First-principles data

## SrZn2Ge2 (I4/mmm), +2% uniaxial strain along [100]
DFT-r2SCAN results
density of states within about 0.2 eV of the Fermi level: 0.176 states/eV per atom
energy relative to the unstrained cell: 2.100 meV/atom
uniaxial stress, positive in tension: 1.722 GPa

## PtCoW2 (Pmm2, no. 25), at 2 GPa
DFT-r2SCAN results
density of states within about 0.2 eV of the Fermi level: 0.520 states/eV per atom
mean Fermi velocity: 4.885 10⁵ m/s

## ZnGeS2 (P4mm, no. 99), lattice fixed to that of ZnSnS2
optB88-vdW results
remark: doubtful
density of states within about 0.2 eV of the Fermi level: 0.131 states/eV per atom

## PtCo2Nb (P4/mmm, no. 123), +2% uniaxial deformation along [110], cell otherwise fixed
DFT-PBEsol results
density of states within about 0.2 eV of the Fermi level: 0.542 states/eV per atom
mean Fermi velocity: 3.038 10⁵ m/s
spin polarisation near the Fermi level: -38.80 %
largest spin moment on one atom: 0.469 μB
energy relative to the unstrained cell: 6.951 meV/atom
uniaxial stress, positive in tension: 8.826 GPa

## AgCu2F3 (P-3m1, no. 164)
DFT-PBEsol results
remark: doubtful
density of states within about 0.2 eV of the Fermi level: 0.629 states/eV per atom
spin polarisation near the Fermi level: -61.88 %

## δ-HfN
AM05 results
density of states within about 0.2 eV of the Fermi level: 0.295 states/eV per atom

## Ag2CdTiO4 (P-3m1)
DFT-PBEsol results
density of states within about 0.2 eV of the Fermi level: 0.866 states/eV per atom

## AuAg3Cl4 (I4/mmm, no. 139)
PBE+D3(BJ) results
density of states within about 0.2 eV of the Fermi level: 0.082 states/eV per atom

## SnGe4Pb (P3m1, no. 156)
DFT-r2SCAN results
density of states within about 0.2 eV of the Fermi level: 0.095 states/eV per atom

## CrB-type CaSi, at 2 GPa
DFT-PBE results
density of states within about 0.2 eV of the Fermi level: 0.447 states/eV per atom

## L12 Rh3Nb, lattice fixed to that of HfRh3
DFT-r2SCAN results
density of states within about 0.2 eV of the Fermi level: 0.547 states/eV per atom
mean Fermi velocity: 5.337 10⁵ m/s

## Zr2RbPCl6 (P4/mmm, no. 123)
DFT (LDA) results
density of states within about 0.2 eV of the Fermi level: 1.222 states/eV per atom

## Nb2Se2STe, sheet, +1% uniaxial strain in its plane, at right angles to a shortest lattice vector
DFT-PBE results
density of states within about 0.2 eV of the Fermi level: 0.854 states/eV per atom
energy relative to the unstrained cell: 0.829 meV/atom
uniaxial stress, positive in tension: 0.792 N/m

## B2 RuGa (Pm-3m)
DFT-PBEsol results
density of states within about 0.2 eV of the Fermi level: 0.880 states/eV per atom
mean Fermi velocity: 4.876 10⁵ m/s
shear modulus (Hill average): 102.5 GPa
Young's modulus (Hill average): 267.9 GPa
elastic constant C11: 333.2 GPa
elastic constant C12: 178.9 GPa

## In2AuCo2 (P3m1, no. 156)
rev-vdW-DF2 results
density of states within about 0.2 eV of the Fermi level: 1.214 states/eV per atom
spin polarisation near the Fermi level: -49.07 %
largest spin moment on one atom: 0.688 μB

## TiNiSi2 (P4/mmm), -1.5% biaxial strain in the (001) plane
DFT-PBE results
density of states within about 0.2 eV of the Fermi level: 0.505 states/eV per atom
energy relative to the unstrained cell: 4.964 meV/atom
mean in-plane stress, positive in tension: -4.176 GPa